{"compound": "Cr3Ni", "space_group": "Cmmm", "method": "DFT (PBEsol)", "transverse sound velocity v_t of the polycrystalline aggregate [km/s]": 3.469, "elastic-constant Debye temperature T_D [K]": 522.3}
{"compound": "ordered Cd₀.₂₅Hg₀.₂₅Zn₀.₅Te", "space_group": "No. 6", "method": "DFT (PBEsol)", "transverse sound velocity v_t of the polycrystalline aggregate [km/s]": 1.694, "elastic-constant Debye temperature T_D [K]": 179.9}
{"compound": "Al₂Ta₄CN", "space_group": "No. 149", "method": "PET-OMat-S (machine-learned potential)", "transverse sound velocity v_t of the polycrystalline aggregate [km/s]": 2.876, "elastic-constant Debye temperature T_D [K]": 392.4}
{"compound": "Pt₂Ta₃ZrGe₄", "space_group": "No. 1", "system": "P1 chemical order, 50% hetero-pairs", "method": "PET-OMAD-S (machine-learned potential)", "transverse sound velocity v_t of the polycrystalline aggregate [km/s]": 1.994, "elastic-constant Debye temperature T_D [K]": 262.4}
{"compound": "ReV", "space_group": "No. 74", "method": "DFT (PBEsol)", "transverse sound velocity v_t of the polycrystalline aggregate [km/s]": 3.224, "elastic-constant Debye temperature T_D [K]": 448.3}
{"compound": "Au₃YO₆", "space_group": "No. 12", "method": "r2SCAN meta-GGA", "transverse sound velocity v_t of the polycrystalline aggregate [km/s]": 1.925, "elastic-constant Debye temperature T_D [K]": 266.9}
{"compound": "Mn4Fe2GaGe", "space_group": "Pmmm", "method": "DFT (PBEsol)", "transverse sound velocity v_t of the polycrystalline aggregate [km/s]": 3.184, "elastic-constant Debye temperature T_D [K]": 468.3}
{"compound": "FeGe₂C₆P₆", "space_group": "No. 162", "method": "r2SCAN+rVV10", "transverse sound velocity v_t of the polycrystalline aggregate [km/s]": 2.340, "elastic-constant Debye temperature T_D [K]": 291.6}
{"compound": "FeIr₈", "space_group": "No. 139", "method": "r2SCAN meta-GGA", "transverse sound velocity v_t of the polycrystalline aggregate [km/s]": 3.123, "elastic-constant Debye temperature T_D [K]": 428.2}
{"compound": "MoCs₂I₆", "space_group": "No. 164", "method": "DFT (PBEsol)", "transverse sound velocity v_t of the polycrystalline aggregate [km/s]": 0.967, "elastic-constant Debye temperature T_D [K]": 94.45}
{"compound": "GaB₂NP₂", "space_group": "No. 156", "method": "HISS", "transverse sound velocity v_t of the polycrystalline aggregate [km/s]": 6.197, "elastic-constant Debye temperature T_D [K]": 898.8}
{"compound": "Zn₂CaO₃", "space_group": "No. 71", "system": "keeping the SrZn₂O₃ lattice", "method": "DFT (PBEsol)", "transverse sound velocity v_t of the polycrystalline aggregate [km/s]": 2.724, "elastic-constant Debye temperature T_D [K]": 395.7}
{"compound": "SnZnAl₂N₄", "space_group": "No. 6", "method": "DFT (PBEsol)", "transverse sound velocity v_t of the polycrystalline aggregate [km/s]": 4.105, "elastic-constant Debye temperature T_D [K]": 596.5}
{"compound": "NbSi", "space_group": "No. 65", "method": "r2SCAN meta-GGA", "transverse sound velocity v_t of the polycrystalline aggregate [km/s]": 3.641, "elastic-constant Debye temperature T_D [K]": 483.1}
{"compound": "PtPbO₃", "space_group": "No. 63", "system": "keeping the BaPtO₃ lattice", "method": "r2SCAN meta-GGA", "transverse sound velocity v_t of the polycrystalline aggregate [km/s]": 1.950, "elastic-constant Debye temperature T_D [K]": 269.8}
{"compound": "ZrSrTeO₆", "space_group": "No. 149", "method": "DFT (PBEsol)", "transverse sound velocity v_t of the polycrystalline aggregate [km/s]": 2.892, "elastic-constant Debye temperature T_D [K]": 391.8}